{"formula": "CdZn4Te5", "sg": "R3m", "xc": "r2SCAN", "lowest Γ-point phonon frequency excluding acoustic modes (imaginary reported as negative) [cm^-1]": 26.53, "average ε∞": 7.740, "orientationally averaged refractive index in the long-wavelength limit": 2.782}
{"formula": "RuNbTa", "sg": "I4mm", "xc": "r2SCAN", "lowest Γ-point phonon frequency excluding acoustic modes (imaginary reported as negative) [cm^-1]": 138.9}
{"formula": "CaRhCoP2", "sg": "I-4m2", "xc": "HSE06", "lowest Γ-point phonon frequency excluding acoustic modes (imaginary reported as negative) [cm^-1]": -288.5}
{"formula": "cesium hexafluoroaurate", "sg": "R-3", "case": "-3% biaxial strain in the (10-10) plane", "xc": "r2SCAN", "lowest Γ-point phonon frequency excluding acoustic modes (imaginary reported as negative) [cm^-1]": 63.42, "average ε∞": 2.511, "orientationally averaged refractive index in the long-wavelength limit": 1.585}
{"formula": "MgTiPd2", "sg": "Fm-3m", "xc": "r2SCAN", "lowest Γ-point phonon frequency excluding acoustic modes (imaginary reported as negative) [cm^-1]": 101.1}
{"formula": "alpha-tin", "sg": "Fd-3m", "case": "+0.5% biaxial strain in the (110) plane", "xc": "GFN1-xTB (tight binding)", "lowest Γ-point phonon frequency excluding acoustic modes (imaginary reported as negative) [cm^-1]": 211.6}
{"formula": "AlSn2MgSr", "sg": "I-4m2", "xc": "PBEsol", "lowest Γ-point phonon frequency excluding acoustic modes (imaginary reported as negative) [cm^-1]": 54.46, "ab-plane electron-phonon resistivity at 300 K [μΩ cm]": 53.86, "c-axis electron-phonon resistivity at 300 K [μΩ cm]": 18.90, "dimensionless electron–phonon coupling λel-ph": 0.517, "electronic MFP λe (T = 300 K) [nm]": 6.847}
{"formula": "Mg2CaNP", "sg": "P4/mmm", "xc": "PBEsol", "lowest Γ-point phonon frequency excluding acoustic modes (imaginary reported as negative) [cm^-1]": -134.1, "strong-absorption onset (α = 10 μm⁻¹) [eV]": 1.534, "reflectance at 589 nm [%]": 33.34, "n(589 nm)": 3.602, "extinction coefficient k at 589 nm": 0.659, "n(193 nm)": 1.404}
{"formula": "Ru3Hf2Zr", "sg": "P4/mmm", "xc": "PET-MAD-S 1.6 (machine-learned potential)", "lowest Γ-point phonon frequency excluding acoustic modes (imaginary reported as negative) [cm^-1]": 65.55}
{"formula": "Si5C3Ge2", "sg": "I-4m2", "case": "-0.8% biaxial strain in the (001) plane", "xc": "PBEsol", "lowest Γ-point phonon frequency excluding acoustic modes (imaginary reported as negative) [cm^-1]": 64.91}
{"formula": "Eu2SeTe", "sg": "Pmmn", "xc": "PET-OMat-S (machine-learned potential)", "lowest Γ-point phonon frequency excluding acoustic modes (imaginary reported as negative) [cm^-1]": 49.72}
{"formula": "A15 V3Sb", "xc": "HSE06", "lowest Γ-point phonon frequency excluding acoustic modes (imaginary reported as negative) [cm^-1]": -70.74}
{"formula": "yttrium indium oxide", "sg": "P63/mmc", "case": "on the lattice of LaInO3", "xc": "MACE-MPA-0 (machine-learned potential)", "lowest Γ-point phonon frequency excluding acoustic modes (imaginary reported as negative) [cm^-1]": -106.0}
{"formula": "MoTaSi", "sg": "P-62m", "xc": "PET-OMAD-S (machine-learned potential)", "lowest Γ-point phonon frequency excluding acoustic modes (imaginary reported as negative) [cm^-1]": 85.28}
{"formula": "AgMgAsO4", "sg": "Cmcm", "xc": "PET-OMat-S (machine-learned potential)", "lowest Γ-point phonon frequency excluding acoustic modes (imaginary reported as negative) [cm^-1]": 51.01}
{"formula": "SnAlZn2Ba", "sg": "I4mm", "xc": "HSE06", "lowest Γ-point phonon frequency excluding acoustic modes (imaginary reported as negative) [cm^-1]": 56.08}
{"formula": "ordered Cd2PbSe1.5S0.5Te", "sg": "C2", "xc": "PBEsol", "lowest Γ-point phonon frequency excluding acoustic modes (imaginary reported as negative) [cm^-1]": 17.67}
{"formula": "alpha-Bi2SeO5", "sg": "Aem2", "case": "+4.5% biaxial strain in the (001) plane, other dimensions held", "xc": "r2SCAN+D3(BJ)", "lowest Γ-point phonon frequency excluding acoustic modes (imaginary reported as negative) [cm^-1]": 11.36}
{"formula": "Cu4RhNb", "sg": "F-43m", "case": "at 3 GPa", "xc": "PET-MAD-S 1.6 (machine-learned potential)", "lowest Γ-point phonon frequency excluding acoustic modes (imaginary reported as negative) [cm^-1]": 113.7}
{"formula": "Pd5Ti3", "sg": "P4/mmm", "xc": "PBEsol", "lowest Γ-point phonon frequency excluding acoustic modes (imaginary reported as negative) [cm^-1]": 65.96}
{"formula": "Al2In2N3As", "sg": "Pm", "case": "-3% biaxial strain in the (001) plane", "xc": "PBEsol", "lowest Γ-point phonon frequency excluding acoustic modes (imaginary reported as negative) [cm^-1]": 52.81}
{"formula": "Ta2W3Ru4", "sg": "P-3m1", "xc": "PBEsol", "lowest Γ-point phonon frequency excluding acoustic modes (imaginary reported as negative) [cm^-1]": 55.84}
{"formula": "CGe7", "sg": "Pmm2", "xc": "GFN1-xTB (tight binding)", "lowest Γ-point phonon frequency excluding acoustic modes (imaginary reported as negative) [cm^-1]": -52.84}
{"formula": "ScInS2", "sg": "R-3m", "xc": "PBEsol", "lowest Γ-point phonon frequency excluding acoustic modes (imaginary reported as negative) [cm^-1]": 51.85}